Relaxed structures from a DFT study of N on O's site next to Zr on Si's site in SiO2 (P3221)

They can include metastable forms, forms that only their symmetry keeps from distorting, and reference structures, such as a clean host or a free molecule. Many lattices were held, and may come from another functional. Learned potentials proposed many of the starting structures, and made any amorphous part.

A supercell with the defect (1 N, 95 O, 47 Si and 1 Zr atoms, charge +2, net moment 1 μB), relaxed in HSE06:
144
Lattice="-12.2981 4.2602 0 -2.4596 -12.7805 0 7.3788 4.2602 10.8321" pbc="T T T"
Si -1.126 -2.046 0.029
Si -8.453 -6.379 0.072
Si -3.728 -6.183 0.073
O -2.193 -6.022 0.537
O -2.425 -10.368 0.648
O -4.89 -9.926 0.607
O -6.957 -6.265 0.624
O -9.535 -2.002 0.644
O -4.641 -1.745 0.581
O -7.112 2.577 0.617
O -11.712 -5.924 0.726
O -12.036 2.566 0.763
O -12.107 -2.622 1.03
O -2.202 -2.535 1.122
O -9.551 1.807 1.059
O -4.72 1.769 1.139
O -7.054 -2.534 1.18
O -9.375 -6.789 1.322
O -4.546 -6.744 1.34
Si -3.841 -10.502 1.644
Si -1.212 -6.475 1.74
Si -8.503 -2.357 1.846
Si -3.646 -2.224 1.755
Si -10.947 2.015 1.816
Si -6.162 2.044 1.803
Si -10.841 -6.568 1.95
Si -6.046 -6.583 1.925
O -1.745 0.81 2.176
O -1.726 -7.829 2.421
O -11.408 0.583 2.399
O -6.7 0.673 2.443
O -11.421 -7.954 2.508
O -8.995 -3.718 2.546
O -4.201 -3.552 2.471
O -6.513 -7.93 2.675
O -1.07 -5.321 2.835
O -3.513 -1.039 2.845
O -3.53 -9.618 2.916
O -8.488 -1.177 2.94
O -6.077 -5.348 2.958
O 1.504 -1.206 3.04
O -6.059 3.164 2.956
O -10.852 -5.483 3.13
Si -2.57 0.121 3.422
Si -0.11 -4.231 3.535
Si -2.598 -8.493 3.598
Si -5.103 -4.242 3.612
Si -7.573 -0.027 3.599
Si -7.593 -8.544 3.717
Si -9.959 -4.28 3.717
Si -9.857 4.185 3.7
O -1.001 -3.03 4.129
O -10.958 -3.131 4.24
O -3.516 1.167 4.209
O -8.52 -7.362 4.3
O -3.61 -7.443 4.258
O -8.538 1.042 4.314
O 1.488 1.072 4.305
O -6.024 -3.153 4.356
O -1.505 -0.477 4.475
O -1.618 -9.169 4.674
O -4.124 -4.906 4.707
O 0.724 -4.895 4.737
O -6.58 -0.63 4.725
O -9.059 -4.843 4.927
O -8.919 3.547 4.868
O -4.397 3.503 4.961
Si -1.056 -1.838 5.205
Si -3.629 -6.281 5.375
Si 1.257 -6.261 5.389
Si -6.11 -1.984 5.447
Si 1.336 2.253 5.389
Si -8.556 -6.268 5.49
Si -8.585 2.102 5.523
Si -3.738 2.132 5.486
O -2.131 -6.106 5.921
O -9.567 -1.763 5.994
O 0.334 -1.588 5.966
O -7.077 -6.056 6.076
O 2.75 2.506 6.108
O -4.677 -1.715 6.158
O -2.308 2.455 6.15
O -2.11 -2.258 6.36
O -7.196 2.042 6.353
O 0.241 1.82 6.494
O -4.595 -6.741 6.578
O 0.303 -6.732 6.601
O 2.624 -2.591 6.622
O -7.121 -2.391 6.635
O -4.68 1.442 6.651
O -7.086 5.989 6.653
Si -3.513 -2.306 7.082
Si -1.198 -6.55 7.155
Si -6.045 -6.492 7.225
Si -8.619 -2.248 7.19
Si 1.18 -2.201 7.197
Si -1.168 2.055 7.204
Si 3.743 1.985 7.266
Si -6.06 1.764 7.435
O -3.835 -3.769 7.659
O -1.669 -7.933 7.832
O 0.499 -3.537 7.772
O 3.212 -7.873 7.88
O -1.585 0.637 7.896
O 3.216 0.604 7.914
O -4.078 4.924 7.919
O -1.294 -5.385 8.266
O -5.948 -5.28 8.299
O 3.632 -5.329 8.323
O -3.399 -1.251 8.413
O 1.29 -1.114 8.385
O -5.91 3.046 8.384
O -1.112 3.146 8.379
O 3.808 3.114 8.413
O -6.448 0.457 8.505
Si -4.885 -4.204 8.835
Si -0.366 -4.257 8.919
Si 2.318 -8.555 9.042
Si -2.367 -0.098 9.04
Si 2.217 0.03 9.041
Si -4.971 4.193 9.031
Si -0.165 4.293 9.01
Si 4.403 -4.298 9.233
O -5.556 -2.777 9.242
O 1.275 1.199 9.621
O -1.081 5.481 9.59
O -1.266 -3.166 9.696
O 3.575 -3.041 9.711
O 1.418 -7.43 9.754
O -3.581 0.777 9.77
O -5.869 5.263 9.808
Zr -5.035 -1.07 9.926
O 0.588 -4.938 10.008
O -3.964 3.432 10.045
O -4.113 -4.792 10.115
O 5.773 3.556 10.115
O -1.506 -0.692 10.237
O 0.704 3.675 10.221
O 3.08 -0.567 10.279
N 5.2 -5.181 10.576
Si 1.125 -6.23 10.769
Si -3.594 2.101 10.826
Si 1.263 2.286 10.818
Si -1.161 6.59 10.759
